Simulation summary

Within rev-vdW-DF2//r²SCAN+rVV10, (cyclopentadienyl)tris(dimethylamido)hafnium adsorbed on a full inhibitor layer of methanesulfonic acid (bound by MeSO3H → CH3SO3* + ½ H2; 5.7 per nm²) on bare Ru(0001) (1.57 nm² cell) (remark: not checked against measurements) is found to have a molecular E_ads, negative for exothermic adsorption of -0.64 eV.

Within ωB97M-V//PBE0-D3(BJ), the gas-phase reaction SbH2(OtBu) → SbH2 + OtBu (remark: not checked against measurements) is found to have a reaction enthalpy for bond cleavage at 298 K of 265.0 kJ mol⁻¹, a Gibbs energy change on reaction at 298 K and 1 bar of 216 kJ mol⁻¹, a Gibbs energy change on reaction at 500 K and 1 bar of 181 kJ mol⁻¹ and a Gibbs energy change on reaction at 700 K and 1 bar of 147 kJ mol⁻¹.

Within PBEsol at r²SCAN's lattice, Ga on Al's site next to interstitial H in alpha-Al2O3 (space group R-3c) (charge +1, C1 symmetry, local vibrational mode: the 3rd highest of 3, a bend or wag of H across its bond to O) (remark: may lie within the host's longitudinal optical band) is found to have a harmonic vibrational frequency of 924 1/cm.

the gas-phase reaction Al(CH2CHCH2)(CH3)2 → Al(CH2CHCH2)(CH3) + CH3 was studied in rev-vdW-DF2//PBE0-D3(BJ) (remark: not checked against measurements), where its ΔHr(T = 298 K) equals 311.9 kJ mol⁻¹.

the reaction MoO2Cl* → MoO2* + Cl* on Si-terminated hexagonal MoSi2(10-11) was studied in rev-vdW-DF2 (remark: this method missed its lab check), where its activation energy (Ea) relative to the adsorbed reactant state equals 0.62 eV.

Within CCSD(T)//ωB97X-D3(BJ), the gas-phase ion-pair formation e⁻ + ZnMe(OEt) → Zn(OEt)⁻ + CH3⁺ + e⁻ (remark: not checked against measurements) is found to have an Eth (thermochemical, 0 K) of 11.38 eV.

Within r²SCAN+rVV10 with HSE06 band edges, interstitial H in 2H-MoSe2 (space group P63/mmc) (remark: not checked against measurements) is found to have a most positive thermodynamically stable charge state of 1 e.

Within HSE06 hybrid DFT, interstitial As in tetragonal BaTiO3 (space group P4mm) (remark: the perfect host is probably unstable at 0 K; a lower state may be missing; a charge may not be stable; the host's gap is unsure; this method missed its lab check) is found to have a (4+/3+) transition level above the valence band of 1.21 eV and a (4+/3+) transition level below the conduction band of 2.15 eV.

Al(CH3CH(CH2)CH3)3I adsorbed on Al-terminated θ-CuAl2(001) was studied in RPBE//rev-vdW-DF2 (remark: the same calculation in rev-vdW-DF2 missed its lab check), where its formation energy w.r.t. Al(s) + CH4(g) + HI(g) + H2(g) equals 8.58 eV.

Tricarbonyl(trimethylenemethane)ruthenium adsorbed on a full inhibitor layer of butylphosphonic acid (bound by BuPO3H2 + OH* → PC4H10O3* + H2O; 4.5 per nm²), less one molecule per cell, on hydroxylated m-ZrO2(-111) surface (4.5 bridging OH/nm²) (10 Pa gas pressure, 1.33 nm² cell) was studied in transition-state theory on optB88-vdW//r²SCAN+rVV10 (remark: not checked against measurements; the reference layer relaxed to a lower form; with estimated vibrations), where its log10 of the equilibrium fractional coverage by the intact molecule at 250 °C, ignoring reactions equals -7.1.

Cu2HfIn (space group #225) was studied in RPBE (remark: not checked against measurements), where its areal ballistic conductance for transport normal to the (001) plane equals 0.550 ×10¹⁵ S/m², its areal ballistic conductance for transport normal to the (110) plane equals 0.581 ×10¹⁵ S/m², its areal ballistic conductance for transport normal to the (111) plane equals 0.615 ×10¹⁵ S/m² and its average Sharvin conductance per unit area over all plane orientations equals 0.584 ×10¹⁵ S/m².

A surface Si atom (bonded to 3 Si, and to Si of the adsorbate; 0.2 Å below the adsorbate-free surface's top heavy atom) beside reacted SiMe3F (split into C3H9Si (on Si) and F (on Si)) on unpassivated silicon (100) in the p(2×2) tilted-dimer structure (surface coverage 0.85 nm⁻²) was studied in r²SCAN ΔSCF on r²SCAN+rVV10 geometries (remark: its lab check passed, but had no case like this; other products may be lower), where its Si 2p3/2 BE (vs. E_vac of the adsorbate-free surface, one-point calibration to experiment) equals 104.14 eV, its Si 2p3/2 core-level shift with respect to the substrate line equals -0.11 eV, its initial-state contribution to the Si 2p3/2 core-level shift relative to the substrate peak equals -0.22 eV and its screening component of the substrate-referenced silicon 2p3/2 binding-energy shift equals 0.11 eV.

Within transition-state theory with Eckart tunneling on CCSD(T)//ωB97X-D3(BJ), the gas-phase abstraction AlCl3 + SiH3 → AlCl2 + SiH3Cl (remark: this method's rates of abstraction were about tenfold off measurements) is found to have a log10(k∞/cm³ molecule⁻¹ s⁻¹) at 100 °C of -18.4, a log10(k∞/cm³ molecule⁻¹ s⁻¹) at 200 °C of -17.3, a log10(k∞/cm³ molecule⁻¹ s⁻¹) at 300 °C of -16.6 and a log10(k∞/cm³ molecule⁻¹ s⁻¹) at 400 °C of -16.1.

A Ga atom (bonded to 4 O; 2.37 Å from the defect) at interstitial H (charge -1; as a hydroxyl; nearest metals Ga at 2.4 Å, Zn at 2.7 Å, Ga at 2.8 Å, Zn at 2.8 Å and Zn at 3.0 Å) in amorphous multicomponent oxide with In, Ga and Zn cations in a mole ratio of 3:1:1 was studied in r2SCAN meta-GGA (remark: such values missed their lab check; a learned potential made the glass; it may ionize in a larger cell; metals trap two of the electrons, and in HSE06 such forms are almost never as stable as charge +1; includes a lasting rearrangement of the glass), where its NQCC C_Q for Ga-71 equals 17.9 MHz and its quadrupolar asymmetry parameter ηQ equals 0.28.

Sr3Rh8B6 (space group #69) (r²SCAN geometry, a < b < c setting) was studied in PBEsol + Boltzmann transport with a constant mean free path (remark: the same calculation in r2SCAN missed its lab check), where its normal Hall coefficient at 295 K (low field along a, negative for n-type conduction) equals 5.33 ×10⁻¹⁰ m³/C, its ordinary RH at 295 K (H ∥ b, low-field limit, negative if electron-like) equals 2.08 ×10⁻¹⁰ m³/C, its ordinary Hall resistivity per unit field ρH/B at 295 K for weak B along c (negative for electron-like conduction) equals 4.43 ×10⁻¹⁰ m³/C and its orientation-averaged normal Hall coefficient at 295 K (low field, negative for n-type conduction) equals 3.95 ×10⁻¹⁰ m³/C.

the wet-chemical oxidation by aqueous H2O2 of the Si-Si bond of SiHF-Si on a Si(100)-like edge of a 10-atom Si cage cluster passivated with H (multistep oxidation in 1 M etchant with 3 extra explicit solvent waters) was studied in PBE0-D3(BJ)/SMD//B3LYP-D4 (remark: this method missed its lab check; the change with temperature is unreliable), where its log10(k_Eyring/s⁻¹) per bond at 80 °C with 1 mol/L etchant equals -0.4.